Computed values

- aqueous oxidation of the Ge-Ge bond of GeH3-GeH3 (a cluster model of germanium) by HO2⁻, 3 extra explicit waters, c(etchant) = 1 mol/L, oxidation in one step: ωB97M-V/SMD//B3LYP-D4 (remark: this method missed its lab check) relative Gibbs energy of the pre-reactive complex (25 °C, separated reactants as zero) 17.7 kJ mol⁻¹, relative Gibbs energy of the post-reaction complex (25 °C, separated reactants as zero) -323.9 kJ mol⁻¹
- the aqueous cleavage of the Ge-O bond of Ge(OH)3-OSiH3 (a cluster model of SiGe's oxide) by HF2⁻ with NH4⁺, 3 further explicit waters, etchant at 1 mol/L, its parts already together, associative path: ωB97M-V/SMD//B3LYP-D4 (remark: this method missed its lab check) relative Gibbs energy of the pre-reactive complex (25 °C, separated reactants as zero) 16.3 kJ mol⁻¹, first transition-state free energy referenced to the reactants at infinite separation (germanium–fluorine bond formation, 25 °C) 28.5 kJ mol⁻¹, ΔG of the first intermediate (adduct) vs. separated reactants at 25 °C 8.3 kJ mol⁻¹, free energy of intermediate 2 (an adduct) with respect to the isolated reactants at 25 °C 17.1 kJ mol⁻¹, relative Gibbs energy of the post-reaction complex (25 °C, separated reactants as zero) -7.7 kJ mol⁻¹
- the aqueous cleavage of the Si-C bond of Si(OH)3-C2H5 (a cluster model of a low-k film, as made or after a plasma) by F⁻, 3 further explicit waters, etchant at 1 mol/L, associative path: ωB97M-V/SMD//B3LYP-D4 (remark: this method missed its lab check) relative Gibbs energy of the pre-reactive complex (25 °C, separated reactants as zero) 18.0 kJ mol⁻¹, first transition-state free energy referenced to the reactants at infinite separation (silicon–fluorine bond formation, 25 °C) 56.5 kJ mol⁻¹, ΔG(separated reactants → intermediate adduct) at 25 °C 51.8 kJ mol⁻¹, Gibbs free energy change ΔG on going from the separated reactants to the second TS (Si–C scission and hydrogen transfer) at 25 °C 171.1 kJ mol⁻¹, relative Gibbs energy of the post-reaction complex (25 °C, separated reactants as zero) -65.8 kJ mol⁻¹
- F⁻-induced scission of the Ge-H bond of Ge(GeH3)F2-H (a Ge model cluster) in water, plus 3 explicit H2O, etchant conc. 1 M, proceeding associatively: PBE0-D3(BJ)/SMD//B3LYP-D4 (remark: this method missed its lab check) relative Gibbs energy of the pre-reactive complex (25 °C, separated reactants as zero) 32.9 kJ mol⁻¹, ΔG of the first intermediate (adduct) vs. separated reactants at 25 °C 10.6 kJ mol⁻¹, relative free energy of TS2 at 25 °C (Ge-O bond formation, separated reactants taken as zero) 69.1 kJ mol⁻¹, free energy of intermediate 2 (an adduct) with respect to the isolated reactants at 25 °C 64.3 kJ mol⁻¹, Gibbs energy of the third transition state relative to the separated reactants (Ge-H breaks and 3 H transfers, 25 °C) 134.6 kJ/mol, relative Gibbs energy of the post-reaction complex (25 °C, separated reactants as zero) -11.2 kJ mol⁻¹
- aqueous Si–Br bond breaking by H2O with HF as promoter in SiH(SiH3)2–Br (cluster model for Si following halogen-based etching), plus 3 explicit H2O, etchant conc. 1 M, proceeding associatively: ωB97M-V/C-PCM//B3LYP-D4 (remark: this method missed its lab check) relative Gibbs energy of the pre-reactive complex (25 °C, separated reactants as zero) 32.4 kJ mol⁻¹, ΔG(separated reactants → intermediate adduct) at 25 °C 21.4 kJ mol⁻¹, ΔG_TS2 (Si-Br breaking + 2 H transfers, T = 25 °C, relative to the free reactants) 27.8 kJ mol⁻¹, relative Gibbs energy of the post-reaction complex (25 °C, separated reactants as zero) 15.0 kJ mol⁻¹
- aqueous-phase scission of the gallium–oxygen bond in Ga(OH)2(H2O)-OGa(OH)2(H2O) (a molecular model for Ga2O3) by the H2PO4⁻ ion, 3 additional explicit water molecules, 1 M etchant, pathway in which the metal first binds the incoming group: ωB97M-V/C-PCM//B3LYP-D4 (remark: this method missed its lab check; includes the metal's uptake of water; the metal may hold too few waters; forms with a further bridge, which can be much lower, were left out) relative Gibbs energy of the pre-reactive complex (25 °C, separated reactants as zero) -27.9 kJ mol⁻¹, first transition-state free energy referenced to the reactants at infinite separation (gallium–oxygen bond formation, 25 °C) -16.6 kJ mol⁻¹, ΔG(separated reactants → intermediate) at 25 °C, with the bond still intact and a new ligand other than water on the metal -51.5 kJ mol⁻¹, relative free energy of TS2 at 25 °C (Ga-O cleavage, separated reactants taken as zero) -28.7 kJ mol⁻¹, relative Gibbs energy of the post-reaction complex (25 °C, separated reactants as zero) -28.6 kJ mol⁻¹
- the aqueous cleavage of the Ge-H bond of GeH(GeH3)(OH)-H (a cluster model of germanium) by F⁻, 3 further explicit waters, etchant at 1 mol/L, associative path: ωB97M-V/C-PCM//B3LYP-D4 (remark: this method missed its lab check) relative Gibbs energy of the pre-reactive complex (25 °C, separated reactants as zero) 26.7 kJ mol⁻¹, first transition-state free energy referenced to the reactants at infinite separation (germanium–fluorine bond formation, 25 °C) 103.8 kJ mol⁻¹, ΔG of the first intermediate (adduct) vs. separated reactants at 25 °C 49.6 kJ mol⁻¹, ΔG(separated reactants → Int2) at 25 °C, with the bond cleaved and a new substituent on the central atom 140.7 kJ mol⁻¹, relative Gibbs energy of the post-reaction complex (25 °C, separated reactants as zero) 13.2 kJ mol⁻¹
- aqueous cleavage of the Si-Cl bond of Si(OSiH3)2(OH)-Cl (a cluster model of SiO2 with leftover Cl) by water, extra explicit H2O: 3, medium: pure water, mechanism: associative: ωB97M-V/C-PCM//B3LYP-D4 (remark: this method missed its lab check) relative Gibbs energy of the pre-reactive complex (25 °C, separated reactants as zero) 16.2 kJ mol⁻¹, first transition-state free energy referenced to the reactants at infinite separation (silicon–oxygen bond formation, 25 °C) 43.6 kJ mol⁻¹, ΔG(separated reactants → intermediate adduct) at 25 °C 27.7 kJ mol⁻¹, ΔG_TS2 (Si-Cl breaking + 2 H transfers, T = 25 °C, relative to the free reactants) 26.4 kJ mol⁻¹, relative Gibbs energy of the post-reaction complex (25 °C, separated reactants as zero) -18.9 kJ mol⁻¹
- aq. HO2⁻ oxidation of GeF3-SiH3 (Ge-Si bond, cluster model for SiGe), extra explicit H2O: 3, etchant: 1 mol/L, reaction type: multistep oxidation: PBE0-D3(BJ)/SMD//B3LYP-D4 (remark: this method missed its lab check) relative Gibbs energy of the pre-reactive complex (25 °C, separated reactants as zero) 25.3 kJ mol⁻¹, free energy of the bond-cleaved intermediate (no replacement group bound) with respect to the isolated reactants at 25 °C -121.3 kJ mol⁻¹, Gibbs energy of the second transition state relative to the separated reactants (Ge-O forms and O-O breaks, 25 °C) -65.1 kJ/mol, relative Gibbs energy of the post-reaction complex (25 °C, separated reactants as zero) -490.1 kJ mol⁻¹
- aqueous acid attack by H3O⁺ on cluster-modeled SnO2 (Sn(OH)3-OSn(OH)3) with hydrolytic Sn-O bond rupture, hydrolysis reaction, 2 additional explicit waters, etchant concentration 1 mol/L: LC-ωPBE-D3(BJ)/SMD//B3LYP-D4 (remark: this method missed its lab check; includes the metal's uptake of water; the metal may hold too few waters; forms with a further bridge, which can be much lower, were left out) relative Gibbs energy of the pre-reactive complex (25 °C, separated reactants as zero) -78.7 kJ mol⁻¹, Gibbs energy of activation Δ‡G from separated reactants (tin–oxygen bond cleavage, T = 25 °C) -23.1 kJ mol⁻¹, relative Gibbs energy of the post-reaction complex (25 °C, separated reactants as zero) -33.7 kJ mol⁻¹
- reaction of Si(SiH3)(OH)2-SiH3 (a silicon cluster model) with H3O⁺ in water that hydrolyzes the Si–Si bond, 1 M etchant, +3 explicit H2O, direct reaction, no adduct formed: ωB97M-V/C-PCM//B3LYP-D4 (remark: this method missed its lab check; probably too high, as the hydronium must stay beside the bond) relative Gibbs energy of the pre-reactive complex (25 °C, separated reactants as zero) 30.5 kJ mol⁻¹, Gibbs free energy of the transition state (Si–O formation, Si–Si cleavage and 3 H transfers) relative to the separated reactants at 25 °C 155.9 kJ mol⁻¹, relative Gibbs energy of the post-reaction complex (25 °C, separated reactants as zero) -65.1 kJ mol⁻¹
- the aqueous cleavage of the Si-Cl bond of SiCl2(OH)-Cl by OH⁻, 3 further explicit waters, etchant at 1 mol/L, associative path: PBE0-D3(BJ)/SMD//B3LYP-D4 (remark: this method missed its lab check) relative Gibbs energy of the pre-reactive complex (25 °C, separated reactants as zero) -51.6 kJ mol⁻¹, first transition-state free energy referenced to the reactants at infinite separation (silicon–oxygen bond formation, 25 °C) 13.4 kJ mol⁻¹, ΔG(separated reactants → intermediate adduct) at 25 °C 10.9 kJ mol⁻¹, ΔG_TS2 (Si-Cl breaking + 3 H transfers, T = 25 °C, relative to the free reactants) 20.8 kJ mol⁻¹, relative Gibbs energy of the post-reaction complex (25 °C, separated reactants as zero) -132.2 kJ mol⁻¹